r2SCAN with HSE06 band edges gives a selenium vacancy in ordered ZnSe$_{0.2}$S$_{0.8}$ (space group No. 119) (at the chemical potential limit most favorable to the defect) a formation energy with Fermi level in mid gap of 2.00 eV.
r2SCAN+rVV10 predicts that Ce$_{3}$TiSb$_{5}$(10-10) surface (space group No. 193) (Ce-terminated, with Sb beneath) has a surface energy of 0.85 J/m2.
r²SCAN predicts that MoSb$_{2}$S(100) surface (space group No. 12) (terminated by half a layer of Sb, with S, Sb, Mo, Mo, Sb, S, Sb, Sb, S and Sb beneath) has a work function of 4.71 eV.
r2SCAN+rVV10 with HSE06 band edges gives selenium-site oxygen in Al$_{2}$Se$_{3}$ (space group No. 9) (4a position (0.14, 0.42, 0.36), optimal growth conditions for forming this defect) (remark: further charges may be stable) a formation energy with Fermi level at valence band top (charge +1) of 0.72 eV, a formation energy with Fermi level at valence band top (charge 0) of 0.84 eV and a formation energy with Fermi level at valence band top (charge -2) of 6.67 eV.